Computed values

crystal, symmetry, system, method, remark, surface energy [J/m²]
cubic GaN, -, "(110) surface, thickness t = 8.0 Å", MACE-MPA-0 (machine-learned potential), -, 1.55
MgSb2, P21/m, "(010) surface, thickness t = 6.1 Å", DFT (PBEsol), -, 0.51
BiSbSeTe2, Cm, "(010) surface, thickness t = 4.2 Å", LAK, doubtful: it includes the strain energy of another functional's geometry, 0.11
rocksalt HfN, Fm-3m, "(001) surface, thickness t = 18.2 Å", RPBE, doubtful: it includes the strain energy of another functional's geometry, 1.33
merenskyite (PdTe2), -, "(10-10) surface, thickness t = 14.0 Å", MACE-MPA-0 (machine-learned potential), -, 0.29
In2AlP2As, Imm2, "(100) surface, thickness t = 4.2 Å", DFT (PBE), -, 0.49
WTiO4, I-4m2, "(100) surface, thickness t = 5.8 Å", DFT (r2SCAN), doubtful: it includes the strain energy of another functional's geometry, 1.44
W3Mo, Immm, "(010) surface, thickness t = 4.5 Å", DFT (r2SCAN), doubtful: it includes the strain energy of another functional's geometry, 3.26
Al3NPSb, Cm, "(010) surface, thickness t = 5.4 Å", DFT (PBEsol), -, 0.80
δ′-NbN, -, "(11-20) surface, thickness t = 4.5 Å", DFT (PBE), -, 2.46
CuPt-ordered Ga2AsSb, R3m, "(11-20) surface, 8.3 Å film", DFT (PBEsol), -, 0.56
Ti3Ta3Ru4Cu2, P-3m1, "(10-10) surface, thickness t = 7.6 Å", DFT (PBE), -, 2.33
MgGeO3, C2/m, "(100) surface, thickness t = 6.2 Å", RPBE, -, 0.19
Cu2GeTe3, Imm2, "(100) surface, thickness t = 4.3 Å", DFT (r2SCAN), doubtful: it includes the strain energy of another functional's geometry, 0.31
HfGeO4, I41/a, "(001) surface, thickness t = 10.5 Å", DFT (PBEsol), -, 1.13
AlGa2N3, P-3m1, "(10-10) surface, 5.2 Å film", DFT (PBEsol), doubtful: it includes the strain energy of another functional's geometry, 3.27